Simulation summary

Mn2RuSi (Pmmm)
functional: DFT-PBEsol
remark: doubtful
V/N: 11.8 Å3/atom

cubic CaF2, uniaxially strained by +2% along [110]
functional: DFT-r2SCAN
E_strain: 1.683 meV atom⁻¹
axial stress under uniaxial loading (tensile positive): 2.006 GPa

D019 MoRh3 (No. 194)
functional: r2SCAN+SOC
density of states within about 0.2 eV of the Fermi energy: 0.793 states/eV per atom

Sb2Se2Te (No. 166), -3% [11-20] uniaxial strain, lateral dimensions fixed
functional: HSE12s+SOC
calculated E_g: 0.31 eV

Li2HfO3 (No. 65)
functional: DFT-r2SCAN
remark: doubtful: two programs disagree under PBEsol
calculated smallest valence-to-conduction band gap at the same k-point: 5.125 eV

1T-SiTe2
functional: OFR2
remark: doubtful
density of states within about 0.4 eV of the Fermi energy: 0.421 states/eV per atom

CuIn2AsSe2 (I-4m2)
functional: DFT-r2SCAN
V/N: 25.9 Å3/atom

CuGe4SSe4 (R3m)
functional: DFT-PBEsol
lowest optical-branch frequency at the BZ center (negative for an imaginary mode): 26.99 cm-1